Computed values

## PbAl2TiO6 in I-42m, external pressure of 20 GPa
DFT-PBE results
remark: doubtful
electron effective mass: 1.35 mₑ